Computed values

Formula & Space group & Method & Remark & Mixing energy relative to CdGa2Se4 and CdAl2Se4 in the I-4 structure [meV atom⁻¹] \\
\hline
ordered CdAl0.5Ga1.5Se4 & C2, monoclinic & TPSS & doubtful: it includes the strain energy of another functional's geometry & 0.284 \\
CdAlGaSe4 & C2 & LDA & doubtful: it includes the strain energy of another functional's geometry & 1.510 \\